reaction CH2C* → CH2* + C* on Al-terminated D023-ZrAl3(110) by rev-vdW-DF2 (remark: this method missed its lab check) → activation barrier from the adsorbed reactant 1.62 eV
decomposition of SiHCl3* to SiCl3* + H* over silicon-terminated NiSi2(111) with preadsorbed chlorine (8.7 atoms/nm²), surface cell area 1.15 nm² by optB88-vdW//rev-vdW-DF2 (remark: the same calculation in rev-vdW-DF2 missed its lab check on clean surfaces' barriers; the surface itself rearranges; the barrier may be too high, as the path starts above the reactants' lowest state; the layer rearranges into a higher form than its reference, and a lower one may exist) → activation barrier from the adsorbed reactant 2.70 eV
reaction CoCp2* → Co(Cp)* + (Cp)* on Co/Si-terminated CoSi(100) precovered with 1.9 (Cp) per nm², surface cell area 1.56 nm² by rev-vdW-DF2 (remark: this method missed its lab check on clean surfaces' barriers; a lower path may have been missed; DFT didn't follow the whole path) → activation barrier from the adsorbed reactant 1.74 eV, energy of the transition state relative to the gas-phase reactant 0.34 eV
Mo((CH3)3CN)2(N(CH3)2)2* → Mo((CH3)3CN)2(N(CH3)2)* + N(CH3)2* on Mo(110) at an Si precoverage of 11.4 nm⁻², surface cell area 1.75 nm² by r²SCAN+rVV10//rev-vdW-DF2 (remark: the same calculation in rev-vdW-DF2 missed its lab check on clean surfaces' barriers; the surface itself rearranges) → activation barrier from the adsorbed reactant 0.79 eV, energy of the transition state relative to the gas-phase reactant -2.47 eV, energy of the transition state less that on the clean surface, both relative to the gas 2.07 eV